Compound	Space group	Case	Theory	Remark	True tensile stress at 30% strain [GPa]	True tensile stress at 32.5% strain [GPa]	True tensile stress at 35% strain [GPa]	True tensile stress at 37.5% strain [GPa]	True tensile stress at 40% strain [GPa]	True tensile stress at 42.5% strain [GPa]
potassium tantalum oxide (KTaO₃)	Pm3̄m, cubic	cubic perovskite structure, in tension along [111], other stresses relaxed	r2SCAN	run without spin, though a magnetic state lies lower at the highest stress; past the first instability in r2SCAN	63.4	66.6	69.4	71.8	73.8	75.2